Simulation summary

crystal, symmetry, method, result
Tm2CuB4O10, No. 14, r2SCAN shifted to the HSE06 gap, RI at 589 nm (along b) 1.77; n(589 nm) at 14° from the a axis 1.82; n(589 nm) at 13° from c 1.83
Ca2Ni3AgSb4 (calcium nickel silver antimonide), No. 115, r2SCAN, unscreened intraband plasma energy 3.85 eV; minimum Drude plasma frequency over polarization directions 3.22 eV; position of the lowest plasmon resonance 14.35 eV; −ε1/ε2 at 633 nm 0.15; opaque-surface solar absorptance α_sol 45 %; light transmittance τv of a 10 nm layer 49 %